Simulation summary

At the r2SCAN+rVV10, for the best-conducting or the mean polarisation level, YMg3Pd4GeSb3 in P-43m (remark: above a zero of ε1 at 1.98 eV that is too damped to count) shows an energy of the lowest plasmon for the best-conducting or the mean polarisation of 14.07 eV.

According to r2SCAN with independent particles and HSE06's gap, where absorption reaches 1 per μm, Tl2BeSiS4 in C2 has a photon energy at which absorption reaches 1 per μm of 3.23 eV.

At the HSE06+D3 level, AlSbTe in Pnma (remark: relaxed again to a c axis 7% shorter than its try's, with a line 92% as strong at 349 cm⁻¹) shows a frequency of the strongest infrared line in HSE06 of 258 cm⁻¹.

At the DFT-r2SCAN level, MgMo2O6 in P42/mnm shows a bulk modulus of 181 GPa.

According to DFT-r2SCAN, Li4Cu3 in P6/mmm (spin-orbit: if heavy) has a logarithmic mean energy of the phonons that couple in r2SCAN, with any correction for spin-orbit coupling of 15.4 meV, a London penetration depth without defects in r2SCAN, with any correction for spin-orbit coupling of 34 nm, a coherence length without defects in r2SCAN, with any correction for spin-orbit coupling of 6602 nm and a product of λ and the phonons' mean square energy in r2SCAN, with any correction for spin-orbit coupling of 196 meV².

At the DFT-HSE06 level, GaSn2Br5 in I4/mcm shows a calculated least direct gap of 3.04 eV.

At the DFT-r2SCAN level, KTa2Co2BiSb2 in P3m1 (temperature: 300) shows a lattice thermal conductivity in its best direction at 300 K by the Boltzmann equation in r2SCAN of 5.88 W/(m K), a mean lattice thermal conductivity with one isotope of each element at 300 K by the Boltzmann equation in r2SCAN of 4.40 W/(m K), a share of the heat-carrying phonons' scattering that is by four-phonon collisions at 300 K by the Boltzmann equation in r2SCAN of 7.0 %, a free path beyond which half of the heat is carried at 300 K by the Boltzmann equation in r2SCAN of 25.5 nm, a lattice thermal conductivity along a at 300 K by the Boltzmann equation in r2SCAN of 5.88 W/(m K) and a lattice thermal conductivity along b at 300 K by the Boltzmann equation in r2SCAN of 5.88 W/(m K).

At the PBEsol with the coupling to phonons level, ZrNbN in P4/nmm shows a Sommerfeld coefficient γ of 7.40 mJ/(mol K²).

At the DFT-r2SCAN level, Na3Co3Ge4O14 in Cm (temperature: 300) shows a lattice thermal conductivity along c at 300 K by the Boltzmann equation in r2SCAN of 2.32 W/(m K).

At the DFT-r2SCAN level, a (01-15) slab of TbScSe2 in R-3m shows a surface energy of 0.69 J/m2.

According to DFT-r2SCAN, Mg2HfZr3N6 in P6_3/mmc has an energy of formation of -1.75 eV/atom.

At the DFT-r2SCAN level, Al2SiSe in I-42d shows an electronic permittivity by r2SCAN of 8.94.